Relaxed structures from a DFT study of Ti substituting for Ru at the coincidence interface of RuAl(110) with Si-terminated 3C-SiC(111)

They can include metastable forms and reference structures, such as a clean host or a free molecule. Learned potentials proposed many of the starting structures, and made any amorphous part.

A slab (Al78C80Ru77Si80Ti, net moment 21.9 μB), relaxed in r2SCAN with the first 66 atoms held:
316
Lattice="-8.9482 8.4365 0 -5.9655 -12.6547 0 0 0 33.66" pbc="T T F"
Si -3.815 -3.89 14.043
Si -0.074 -0.059 14.044
Si -10.504 2.497 14.022
Si -5.266 -9.76 14.102
Si -7.515 -7.658 14.121
Si -4.512 -6.818 14.068
Si -9.772 -5.571 14.098
Si -6.78 -4.674 14.054
Si -11.979 -3.455 14.092
Si -9.026 -2.583 14.074
Si -6.049 -1.75 14.074
Si -3.044 -0.958 14.117
Si -11.249 -0.465 14.066
Si -8.294 0.38 14.081
Si -5.274 1.254 14.079
Si -2.323 2.077 14.072
Si -7.533 3.328 14.097
Si -4.564 4.195 14.066
Si -9.776 5.386 14.07
Si -6.815 6.277 14.053
C -4.012 -8.504 14.644
C -8.513 -4.281 14.636
C -10.742 -2.168 14.622
C -6.299 4.602 14.642
C -7.003 -9.369 14.675
C -9.242 -7.257 14.709
C -3.278 -5.556 14.661
C -11.516 -5.171 14.701
C -5.529 -3.414 14.696
C -2.553 -2.675 14.686
C -7.768 -1.312 14.749
C -4.812 -0.457 14.726
C -10.011 0.809 14.672
C -7.011 1.589 14.706
C -4.04 2.533 14.726
C -9.258 3.713 14.658
C -8.579 6.693 14.696
C -6.235 -6.356 14.803
C -13.73 -3.068 14.751
C -1.851 0.372 14.762
Ru -6.372 -0.106 16.366
Ru -6.388 -4.475 16.504
Ru -9.369 -4.341 16.546
Ru -3.488 -0.151 16.487
Ru -0.463 -0.214 16.475
Ru -9.481 -8.559 16.567
Ru -6.478 -8.618 16.611
Ru -12.351 -4.352 16.628
Ru -3.326 -4.41 16.563
Ru -9.439 -0.077 16.608
Al -11.008 1.851 16.601
Al -7.975 -6.51 16.725
Al -10.937 -6.439 16.668
Al -4.968 -2.362 16.663
Al -13.923 -2.303 16.742
Al -2.024 -2.256 16.685
Al -10.909 -2.214 16.676
Al -7.884 -2.237 16.699
Ru -12.575 -0.149 16.739
Al -7.847 1.945 16.654
Al -4.851 2.02 16.721
Ru -6.439 4.141 16.685
Al -7.944 6.161 16.658
Al -7.885 -10.7 16.758
Al -4.991 -6.472 16.762
Ru -9.382 3.953 16.754
Si -5.339 -9.698 6.505
Si -7.563 -7.614 6.515
Si -4.584 -6.766 6.507
Si -9.772 -5.515 6.517
Si -6.808 -4.664 6.516
Si -3.834 -3.817 6.505
Si -9.021 -2.558 6.513
Si -6.063 -1.708 6.511
Si -3.092 -0.867 6.513
Si -11.297 -0.417 6.504
Si -0.132 -0.043 6.511
Si -8.303 0.4 6.507
Si -5.321 1.244 6.514
Si -2.345 2.087 6.516
Si -10.546 2.509 6.502
Si -7.563 3.347 6.508
Si -4.578 4.192 6.516
Si -9.808 5.454 6.508
Si -6.838 6.282 6.512
Si -12.039 -3.395 6.847
C -7.061 -9.308 7.135
C -4.078 -8.465 7.125
C -9.296 -7.202 7.139
C -6.314 -6.358 7.133
C -3.33 -5.513 7.117
C -11.532 -5.099 7.099
C -8.546 -4.248 7.138
C -5.564 -3.402 7.128
C -13.78 -2.98 7.09
C -2.586 -2.559 7.127
C -10.779 -2.133 7.092
C -7.798 -1.292 7.132
C -4.82 -0.448 7.133
C -1.842 0.394 7.137
C -10.039 0.814 7.122
C -7.056 1.657 7.125
C -4.073 2.503 7.138
C -9.296 3.764 7.121
C -6.313 4.609 7.13
C -8.556 6.716 7.133
Si -7.054 -9.308 9.035
Si -4.073 -8.467 9.031
Si -9.287 -7.206 9.04
Si -6.307 -6.364 9.034
Si -3.326 -5.519 9.017
Si -8.535 -4.254 9.042
Si -5.557 -3.408 9.027
Si -2.584 -2.567 9.027
Si -7.788 -1.298 9.031
Si -4.814 -0.453 9.033
Si -1.84 0.385 9.036
Si -10.036 0.813 9.023
Si -7.051 1.653 9.026
Si -4.067 2.498 9.039
Si -9.293 3.756 9.022
Si -6.313 4.6 9.03
Si -8.556 6.705 9.037
Si -11.528 -5.102 9.063
Si -13.775 -2.983 9.057
Si -10.773 -2.138 9.061
C -6.554 -11.006 9.648
C -11.027 -6.79 9.648
C -5.057 -5.104 9.64
C -13.269 -4.681 9.646
C -2.077 -4.261 9.637
C -12.514 -1.73 9.645
C -9.525 -0.883 9.638
C -11.771 1.224 9.636
C -8.784 2.065 9.641
C -5.802 2.913 9.648
C -8.045 5.014 9.648
C -8.781 -8.896 9.663
C -5.802 -8.059 9.658
C -8.041 -5.947 9.661
C -10.275 -3.838 9.659
C -7.288 -2.992 9.652
C -4.313 -2.146 9.653
C -1.337 -1.307 9.658
C -6.545 -0.036 9.657
C -3.565 0.803 9.663
Si -5.049 -5.112 11.534
Si -2.075 -4.268 11.533
Si -9.524 -0.886 11.546
Si -11.764 1.212 11.536
Si -8.777 2.058 11.541
Si -5.798 2.916 11.547
Si -8.045 5.002 11.55
Si -6.544 -11.003 11.555
Si -8.778 -8.89 11.566
Si -5.79 -8.066 11.566
Si -11.029 -6.793 11.555
Si -8.032 -5.955 11.563
Si -13.264 -4.684 11.552
Si -10.27 -3.843 11.574
Si -7.284 -2.996 11.551
Si -4.31 -2.155 11.552
Si -12.502 -1.735 11.56
Si -1.335 -1.32 11.558
Si -6.543 -0.034 11.559
Si -3.561 0.801 11.564
C -3.81 -3.849 12.146
C -11.251 -0.473 12.144
C -10.515 2.472 12.134
C -5.283 -9.769 12.176
C -7.514 -7.635 12.196
C -4.548 -6.798 12.164
C -9.773 -5.544 12.182
C -6.777 -4.695 12.16
C -12.014 -3.436 12.172
C -9.008 -2.576 12.165
C -6.039 -1.73 12.176
C -3.068 -0.897 12.2
C -0.092 -0.046 12.161
C -8.276 0.367 12.166
C -5.286 1.23 12.178
C -2.311 2.06 12.175
C -7.528 3.307 12.17
C -4.55 4.178 12.154
C -9.775 5.424 12.16
C -6.809 6.278 12.154
Ru -6.448 -10.725 18.744
Al -7.953 -8.584 18.71
Ru -12.398 -6.475 18.739
Ru -3.46 -6.506 18.741
Ru -9.44 -6.447 18.73
Al -13.896 -4.376 18.74
Al -7.913 -4.361 18.676
Al -4.936 -4.38 18.679
Ru -9.408 -2.262 18.695
Ru -6.422 -2.261 18.672
Ru -12.41 -2.235 18.727
Ru -3.475 -2.237 18.695
Al -10.866 -0.155 18.738
Al -4.962 -0.154 18.697
Al -1.944 -0.173 18.728
Al -7.917 -0.147 18.705
Ru -3.437 1.928 18.743
Ru -9.437 2.006 18.665
Ru -6.42 1.952 18.694
Al -4.906 4.069 18.742
Ru -9.422 6.149 18.678
Al -5.026 -8.594 18.826
Ru -6.464 -6.475 18.766
Al -10.94 -4.346 18.761
Al -10.991 4.081 18.792
Al -7.881 4.075 18.833
Ru -9.424 -8.589 20.83
Al -10.917 -6.469 20.848
Ru -12.418 -4.373 20.849
Ru -9.408 -4.359 20.832
Ru -6.44 -4.353 20.81
Ru -3.491 -4.368 20.843
Al -10.903 -2.26 20.828
Al -7.927 -2.251 20.814
Al -4.953 -2.252 20.823
Al -1.974 -2.269 20.819
Ru -3.453 -0.161 20.835
Ru -0.472 -0.17 20.832
Ru -12.389 -0.147 20.841
Ru -9.418 -0.138 20.831
Ru -6.441 -0.149 20.809
Al -4.946 1.947 20.838
Al -10.907 1.967 20.829
Al -7.936 1.963 20.812
Ru -9.43 4.066 20.844
Al -7.928 6.164 20.832
Al -7.922 -10.71 20.869
Ru -6.472 -8.595 20.874
Al -7.939 -6.475 20.863
Al -4.963 -6.489 20.864
Al -13.908 -2.255 20.856
Ru -6.411 4.058 20.865
Al -7.979 -8.591 22.94
Al -4.914 -8.588 22.917
Ru -3.451 -6.473 22.948
Al -10.908 -4.367 22.933
Al -7.924 -4.375 22.945
Ru -12.399 -2.264 22.943
Ru -9.417 -2.253 22.948
Ru -6.442 -2.264 22.938
Ru -3.461 -2.264 22.949
Al -4.959 -0.154 22.933
Al -7.925 -0.15 22.93
Ru -9.421 1.952 22.947
Ru -6.441 1.963 22.948
Al -10.915 4.065 22.939
Al -7.935 4.067 22.939
Ru -9.429 6.176 22.941
Ru -6.44 -10.663 23.018
Ru -12.41 -6.482 22.961
Ru -9.432 -6.473 22.953
Ru -6.445 -6.521 23.015
Al -13.906 -4.367 22.957
Al -4.963 -4.379 22.953
Al -10.928 -0.15 22.965
Al -1.969 -0.149 22.951
Ru -3.467 1.949 22.952
Al -4.924 4.068 22.981
Al -8.035 -6.387 25.05
Al -4.846 -6.376 25.049
Ru -12.383 -4.413 25.042
Ru -9.442 -4.325 25.043
Ru -3.426 -4.324 25.046
Al -13.793 -2.358 25.046
Al -7.912 -2.26 25.046
Ru -9.412 -0.153 25.034
Ru -3.494 -0.2 25.048
Ru -6.447 -0.148 25.037
Al -10.915 1.955 25.046
Al -7.932 1.956 25.041
Ru -9.418 4.061 25.04
Ru -6.454 4.068 25.042
Ru -9.348 -8.595 25.107
Al -10.899 -6.5 25.063
Ru -6.442 -4.392 25.064
Al -4.984 -2.277 25.051
Al -10.929 -2.239 25.053
Al -1.937 -2.246 25.054
Ru -12.492 -0.144 25.096
Ru -0.48 -0.129 25.064
Al -2.075 1.857 25.054
Al -4.952 1.958 25.05
Al -7.956 6.176 25.053
Ti -6.435 -8.589 25.371
Ru -6.44 -10.392 27.017
Ru -6.439 -6.785 27.018
Ru -12.445 -6.439 27.144
Al -7.906 -4.451 27.126
Al -4.95 -4.424 27.123
Al -13.924 -4.293 27.122
Ru -9.384 -2.306 27.14
Ru -3.464 -2.26 27.133
Al -10.851 -0.173 27.136
Al -7.938 -0.174 27.123
Al -4.989 -0.185 27.139
Al -1.969 -0.1 27.126
Ru -6.464 1.942 27.145
Ru -9.406 1.97 27.141
Al -10.881 4.103 27.137
Al -7.931 4.087 27.127
Al -5.014 4.083 27.147
Ru -9.473 -6.462 27.183
Ru -3.38 -6.452 27.17
Al -10.915 -4.371 27.151
Ru -12.356 -2.28 27.176
Ru -6.448 -2.301 27.172
Ru -3.536 1.927 27.177
Ru -9.421 6.215 27.172
Al -8.22 -8.599 27.477
Al -4.66 -8.58 27.477

A slab (Al78C80Ru77Si80Ti, net moment 19.9 μB), relaxed in r2SCAN with the first 66 atoms held:
316
Lattice="-8.9482 8.4365 0 -5.9655 -12.6547 0 0 0 33.66" pbc="T T F"
Si -3.815 -3.89 14.043
Si -0.074 -0.059 14.044
Si -10.504 2.497 14.022
Si -5.266 -9.76 14.102
Si -7.515 -7.658 14.121
Si -4.512 -6.818 14.068
Si -9.772 -5.571 14.098
Si -6.78 -4.674 14.054
Si -11.979 -3.455 14.092
Si -9.026 -2.583 14.074
Si -6.049 -1.75 14.074
Si -3.044 -0.958 14.117
Si -11.249 -0.465 14.066
Si -8.294 0.38 14.081
Si -5.274 1.254 14.079
Si -2.323 2.077 14.072
Si -7.533 3.328 14.097
Si -4.564 4.195 14.066
Si -9.776 5.386 14.07
Si -6.815 6.277 14.053
C -4.012 -8.504 14.644
C -8.513 -4.281 14.636
C -10.742 -2.168 14.622
C -6.299 4.602 14.642
C -7.003 -9.369 14.675
C -9.242 -7.257 14.709
C -3.278 -5.556 14.661
C -11.516 -5.171 14.701
C -5.529 -3.414 14.696
C -2.553 -2.675 14.686
C -7.768 -1.312 14.749
C -4.812 -0.457 14.726
C -10.011 0.809 14.672
C -7.011 1.589 14.706
C -4.04 2.533 14.726
C -9.258 3.713 14.658
C -8.579 6.693 14.696
C -6.235 -6.356 14.803
C -13.73 -3.068 14.751
C -1.851 0.372 14.762
Ru -6.372 -0.106 16.366
Ru -6.388 -4.475 16.504
Ru -9.369 -4.341 16.546
Ru -3.488 -0.151 16.487
Ru -0.463 -0.214 16.475
Ru -9.481 -8.559 16.567
Ru -6.478 -8.618 16.611
Ru -12.351 -4.352 16.628
Ru -3.326 -4.41 16.563
Ru -9.439 -0.077 16.608
Al -11.008 1.851 16.601
Al -7.975 -6.51 16.725
Al -10.937 -6.439 16.668
Al -4.968 -2.362 16.663
Al -13.923 -2.303 16.742
Al -2.024 -2.256 16.685
Al -10.909 -2.214 16.676
Al -7.884 -2.237 16.699
Ru -12.575 -0.149 16.739
Al -7.847 1.945 16.654
Al -4.851 2.02 16.721
Ru -6.439 4.141 16.685
Al -7.944 6.161 16.658
Al -7.885 -10.7 16.758
Al -4.991 -6.472 16.762
Ru -9.382 3.953 16.754
Si -5.339 -9.698 6.505
Si -7.563 -7.614 6.516
Si -4.584 -6.766 6.507
Si -9.772 -5.515 6.517
Si -6.808 -4.664 6.516
Si -3.834 -3.817 6.506
Si -9.021 -2.558 6.513
Si -6.063 -1.708 6.511
Si -3.092 -0.867 6.513
Si -11.297 -0.418 6.505
Si -0.132 -0.043 6.512
Si -8.303 0.399 6.507
Si -5.321 1.244 6.514
Si -2.345 2.087 6.516
Si -10.546 2.509 6.502
Si -7.563 3.347 6.508
Si -4.578 4.192 6.517
Si -9.808 5.454 6.509
Si -6.838 6.282 6.512
Si -12.039 -3.396 6.847
C -7.061 -9.309 7.135
C -4.078 -8.465 7.126
C -9.296 -7.202 7.139
C -6.314 -6.358 7.133
C -3.33 -5.513 7.117
C -11.532 -5.1 7.099
C -8.545 -4.248 7.138
C -5.564 -3.402 7.128
C -13.78 -2.98 7.09
C -2.586 -2.559 7.128
C -10.779 -2.133 7.093
C -7.797 -1.292 7.132
C -4.819 -0.448 7.133
C -1.842 0.394 7.137
C -10.039 0.814 7.122
C -7.056 1.657 7.125
C -4.073 2.503 7.138
C -9.296 3.764 7.121
C -6.312 4.609 7.13
C -8.556 6.716 7.133
Si -7.054 -9.308 9.035
Si -4.073 -8.467 9.031
Si -9.286 -7.206 9.04
Si -6.306 -6.364 9.034
Si -3.326 -5.519 9.017
Si -8.535 -4.254 9.042
Si -5.557 -3.409 9.028
Si -2.583 -2.567 9.027
Si -7.787 -1.298 9.031
Si -4.814 -0.454 9.033
Si -1.84 0.385 9.037
Si -10.036 0.813 9.023
Si -7.051 1.653 9.026
Si -4.067 2.498 9.039
Si -9.293 3.756 9.022
Si -6.313 4.6 9.03
Si -8.556 6.705 9.037
Si -11.527 -5.102 9.063
Si -13.775 -2.983 9.058
Si -10.773 -2.138 9.061
C -6.554 -11.006 9.648
C -11.027 -6.79 9.648
C -5.057 -5.104 9.64
C -13.269 -4.681 9.646
C -2.077 -4.261 9.637
C -12.514 -1.73 9.645
C -9.524 -0.883 9.638
C -11.771 1.224 9.636
C -8.784 2.065 9.641
C -5.802 2.912 9.648
C -8.044 5.014 9.648
C -8.781 -8.896 9.663
C -5.802 -8.059 9.659
C -8.041 -5.947 9.661
C -10.275 -3.838 9.659
C -7.288 -2.992 9.653
C -4.313 -2.146 9.653
C -1.337 -1.307 9.658
C -6.544 -0.036 9.657
C -3.565 0.803 9.663
Si -5.049 -5.112 11.534
Si -2.075 -4.268 11.533
Si -9.524 -0.886 11.546
Si -11.764 1.212 11.536
Si -8.776 2.057 11.541
Si -5.798 2.916 11.547
Si -6.544 -11.003 11.555
Si -8.778 -8.89 11.567
Si -5.79 -8.066 11.566
Si -11.028 -6.793 11.555
Si -8.032 -5.955 11.563
Si -13.264 -4.684 11.552
Si -10.27 -3.843 11.575
Si -7.284 -2.996 11.551
Si -4.31 -2.155 11.552
Si -12.502 -1.735 11.56
Si -1.335 -1.32 11.558
Si -6.543 -0.034 11.559
Si -3.561 0.801 11.564
Si -8.044 5.001 11.55
C -3.81 -3.849 12.146
C -11.251 -0.473 12.144
C -10.515 2.471 12.135
C -5.283 -9.77 12.176
C -7.514 -7.635 12.196
C -4.548 -6.798 12.164
C -9.773 -5.544 12.182
C -6.777 -4.695 12.16
C -12.014 -3.436 12.172
C -9.008 -2.576 12.166
C -6.039 -1.73 12.176
C -3.068 -0.897 12.2
C -0.092 -0.046 12.161
C -8.276 0.367 12.166
C -5.286 1.23 12.178
C -2.311 2.06 12.175
C -7.528 3.307 12.17
C -4.55 4.178 12.154
C -9.775 5.424 12.16
C -6.808 6.278 12.154
Ru -6.448 -10.725 18.742
Al -7.954 -8.585 18.71
Ru -12.402 -6.478 18.733
Ru -3.461 -6.505 18.737
Ru -9.439 -6.446 18.726
Al -13.896 -4.377 18.742
Al -7.911 -4.359 18.684
Al -4.94 -4.378 18.684
Ru -9.41 -2.262 18.696
Ru -6.422 -2.256 18.669
Ru -12.408 -2.235 18.726
Ru -3.474 -2.238 18.699
Al -10.874 -0.156 18.746
Al -4.962 -0.153 18.698
Al -1.944 -0.174 18.73
Al -7.912 -0.147 18.704
Ru -6.418 1.95 18.696
Ru -3.438 1.926 18.743
Ru -9.435 2 18.658
Ru -9.424 6.151 18.679
Al -5.023 -8.596 18.83
Ru -6.464 -6.479 18.759
Al -10.938 -4.346 18.761
Al -10.991 4.081 18.794
Al -7.884 4.072 18.831
Al -4.9 4.066 18.75
Ru -9.408 -8.59 20.846
Al -10.931 -6.475 20.821
Al -7.936 -6.469 20.848
Al -4.969 -6.487 20.85
Ru -12.413 -4.372 20.85
Ru -9.414 -4.36 20.84
Ru -6.439 -4.354 20.824
Ru -3.488 -4.371 20.849
Al -13.904 -2.259 20.844
Al -10.908 -2.254 20.835
Al -7.919 -2.255 20.811
Al -4.956 -2.255 20.825
Al -1.974 -2.268 20.828
Ru -3.458 -0.161 20.835
Ru -0.472 -0.169 20.835
Ru -9.409 -0.142 20.823
Ru -6.438 -0.147 20.814
Al -10.888 1.961 20.802
Al -7.937 1.962 20.81
Al -4.939 1.951 20.848
Ru -9.43 4.069 20.85
Al -7.928 6.165 20.83
Al -7.93 -10.716 20.859
Ru -6.475 -8.604 20.879
Ru -12.403 -0.145 20.861
Ru -6.417 4.056 20.861
Ru -9.464 -6.477 22.909
Ru -3.414 -6.477 22.901
Al -10.917 -4.353 22.947
Ru -12.424 -2.255 22.947
Ru -9.399 -2.263 22.938
Al -10.899 -0.165 22.944
Al -1.969 -0.163 22.947
Al -7.935 -0.149 22.938
Al -4.95 -0.146 22.941
Ru -9.424 1.961 22.949
Ru -6.449 1.955 22.946
Al -7.93 4.066 22.949
Ru -9.417 6.174 22.946
Ru -6.442 -10.703 22.974
Al -7.927 -8.586 22.999
Al -4.97 -8.58 22.976
Ru -12.404 -6.482 22.959
Ru -6.446 -6.479 22.967
Al -13.894 -4.373 22.955
Al -7.91 -4.374 22.964
Al -4.975 -4.375 22.975
Ru -6.439 -2.257 22.954
Ru -3.476 -2.261 22.956
Ru -3.443 1.951 22.969
Al -10.917 4.08 22.951
Al -4.94 4.052 22.964
Al -8.063 -6.476 24.906
Al -4.819 -6.471 24.896
Ru -12.397 -4.369 25.048
Ru -9.42 -4.359 25.047
Al -10.911 -2.26 25.009
Al -1.957 -2.253 25.047
Ru -12.408 -0.158 25.05
Ru -9.428 -0.154 25.042
Ru -6.452 -0.154 25.029
Ru -3.461 -0.155 25.042
Ru -0.466 -0.152 25.036
Ru -9.423 4.072 25.045
Ru -6.44 4.06 25.046
Al -7.918 -10.695 25.098
Ru -9.423 -8.605 25.071
Al -10.911 -6.486 25.068
Ru -3.457 -4.351 25.054
Al -13.9 -2.256 25.08
Al -7.925 -2.267 25.069
Al -4.968 -2.266 25.084
Al -4.962 1.948 25.052
Al -10.916 1.964 25.06
Al -7.946 1.958 25.061
Al -7.919 6.174 25.066
Ru -6.439 -8.434 25.278
Ru -6.442 -4.511 25.254
Ti -6.435 -6.492 27.021
Ru -9.259 -6.507 27.147
Ru -3.622 -6.46 27.138
Al -13.875 -4.387 27.134
Al -10.874 -4.449 27.135
Ru -12.315 -2.332 27.149
Ru -9.504 -2.201 27.147
Al -5.001 -0.184 27.128
Al -10.947 -0.082 27.131
Al -7.955 -0.14 27.129
Al -1.92 -0.124 27.131
Ru -6.458 1.949 27.146
Al -10.927 4.075 27.134
Al -7.933 4.066 27.124
Al -4.944 4.053 27.143
Ru -9.413 6.178 27.146
Ru -6.407 -10.72 27.186
Al -8.064 -8.782 27.225
Al -4.791 -8.752 27.211
Ru -12.387 -6.501 27.169
Al -8.076 -4.222 27.199
Al -4.824 -4.187 27.203
Ru -6.474 -2.241 27.18
Ru -3.398 -2.179 27.162
Ru -3.524 1.87 27.17
Ru -9.443 1.977 27.163
